[PBEsol] Co5Si4W in P4/mmm, tetragonal: aggregate shear-wave velocity VS = 2.937 km s⁻¹, θD^el = 444.5 K
[r2SCAN] InSc2Al4N7 in R3m, +1% biaxial strain in the (0001) plane: out-of-plane strain normal to (0001) = -0.479 %
[PBEsol] SeTeZr in I2_12_12_1, orthorhombic, uniaxial [010] strain of +1%: volume = 34 A^3/atom
[LDA] Co2GaHf2InIr2 in P-4m2, tetragonal: density of states within about 0.2 eV of the Fermi energy = 0.611 states/eV per atom
[PBEsol] CoSn2 in I4/mcm, tetragonal, uniaxial [100] strain of +3%: density of states within about 0.2 eV of the Fermi energy = 0.493 states/eV per atom, E(ε) − E(0) = 9.402 meV/atom, uniaxial stress (tension positive) = 5.669 GPa
[MACE-MPA-0 (machine-learned potential)] CuPdRu10 in P-6m2, hexagonal: incompressibility = 290 GPa
[rev-vdW-DF2] Se4Sn2Te2W in P3m1, trigonal: volume = 26 A^3/atom
[PBEsol] GaNi3 in Fm-3m, cubic (remark: doubtful: the cell is unstable against strain in DFT): c11 = 178.5 GPa, c12 = 222.3 GPa, c44 = 144.9 GPa